First-principles data

According to r2SCAN meta-GGA, Sr₂Fe₃O₃Se₂ (No. 55) has a magnetization M of 0.00 Bohr magnetons per atom.

At the r²SCAN+rVV10 level, CsZnPO₄ (No. 62) shows a magnetization M of 0.00 Bohr magnetons per atom.